| Formula | Space group | Case | experiment | Theory | Magnetization M [μB/atom] |
|---|---|---|---|---|---|
| Ni<sub>3</sub>Fe<sub>5</sub> | Im-3m, cubic | - | Fe0.625Ni0.375 (alloy): saturation moment per atom 1.914 μB (2 K, mean moment, mainly fcc) | SCAN | 2.1 |
| FeI<sub>2</sub> | - | freestanding sheet, +2% uniaxial strain along the shortest lattice vector | - | DFT-LDA | 1.3 |